When monoclinic digallium triselenide (+0.8% biaxial strain in the (001) plane) is calculated with PET-OMAD-S+D3(BJ) (machine-learned potential), the energy relative to the unstrained cell is 0.799 meV/atom and the mean in-plane stress, positive in tension is 0.692 GPa. We ran EAM (force field) on TiTa4Mo (space group C2/m) (-1.5% uniaxial strain along [100]) and found that its energy relative to the unstrained cell is 1.895 meV/atom and its uniaxial stress, positive in tension is -2.281 GPa. When ZnGaAlS2O2 (space group C2) (-2% biaxial strain in the (001) plane) is calculated with DFT-PBEsol, the energy relative to the unstrained cell is 7.086 meV/atom and the mean in-plane stress, positive in tension is -3.564 GPa. We ran PET-OMat-S+D3(BJ) (machine-learned potential) on Rb2HgO2 (space group I4/mmm) (-2% biaxial strain in the (110) plane) and found that its energy relative to the unstrained cell is 4.534 meV/atom and its mean in-plane stress, positive in tension is -1.571 GPa.